Simulation summary

formula	space group	functional	result
PdPt9Sn2	P4/mmm	r²SCAN	real part of the dielectric function at 633 nm -8.4; Im(ε) at 633 nm 28
GaCu2LaGe	P4/nmm, tetragonal	r²SCAN	formation enthalpy -0.57 eV atom⁻¹
Ga2Ni21B6	Fm-3m, cubic	r²SCAN	Ni 3d electron count per atom (filled states) 8.8; mean energy of the filled nickel 3d states measured from the Fermi level -2.17 eV; Ga 4s electron count per atom (filled states) 1.3; mean energy of the filled gallium 4s states measured from the Fermi level -7.53 eV; Ga 4p electron count per atom (filled states) 2.6; mean energy of the filled gallium 4p states measured from the Fermi level -4.03 eV
VHfO4F	C2/m, monoclinic	r²SCAN	hole mass 7° off the c-axis 3.9 m0; hole effective mass at 7° from the normal to the bc plane 12 m0
Ge2As2Te5	P-3m1, trigonal	r²SCAN	r2SCAN-calculated gap in the absence of spin-orbit effects 0.28 eV
Pd6Ba2SiAs	R-3m, rhombohedral	r²SCAN	minimum palladium–silicon bond distance d_min 2.42 Å; minimum palladium–arsenic bond distance d_min 2.47 Å; minimum barium–palladium bond distance d_min 3.25 Å
PuCe3N6	P-1, triclinic	HSE	calculated smallest direct gap 1.92 eV
Ga8Au2Pd	C2/m, monoclinic	r²SCAN	unscreened intraband plasma energy 6.83 eV; unscreened plasma energy (minimum over polarisation directions) 6.12 eV; energy of the lowest plasmon mode 14.11 eV; localised surface plasmon Q factor (−ε1/ε2) for 633 nm light 0.99; solar absorptance αs (opaque) 22 %; VLT (10 nm film) 16 %
FeCaF5	P21/c, monoclinic	r2SCAN+U	44 component of the elastic stiffness tensor in Voigt notation 35.9 GPa; 55 component of the elastic stiffness tensor in Voigt notation 24.3 GPa; 66 component of the elastic stiffness tensor in Voigt notation 63.4 GPa; 15 component of the elastic stiffness tensor in Voigt notation 4.3 GPa; 25 component of the elastic stiffness tensor in Voigt notation 8.7 GPa; 35 component of the elastic stiffness tensor in Voigt notation -17.5 GPa
ordered Zr4.5Ti0.5In	P4/mmm, tetragonal	r²SCAN	N(EF) 0.89 per eV per atom
KAg2Sb2	C2/m	r2SCAN+rVV10	real part of the dielectric function at 633 nm 7.8; Im(ε) at 633 nm 14
AlAg2La8	C2/m, monoclinic	r²SCAN	modulus of rigidity 16.3 GPa; E 42.8 GPa; Poisson's ratio ν 0.31; density 6.36 g cm⁻³; bulk modulus 37.7 GPa; universal anisotropy 0.68
RaBiO2Br	Cmcm	r2SCAN+rVV10	formation enthalpy -2.13 eV atom⁻¹
AlWO4	C2/m	GW (G0W0@r2SCAN)	calculated band-gap energy 2.69 eV
Ga3RhSc4	P4/mmm, tetragonal	r²SCAN	3d-projected local density of states at the Fermi level per eV per scandium atom 0.50; 4d-projected local density of states at the Fermi level per eV per rhodium atom 0.61; 4s-projected local density of states at the Fermi level per eV per gallium atom 0.040; 4p-projected local density of states at the Fermi level per eV per gallium atom 0.18
NiCo2FeN	P4/mmm, tetragonal	r²SCAN	real part of the dielectric function at 633 nm 1.1; Im(ε) at 633 nm 19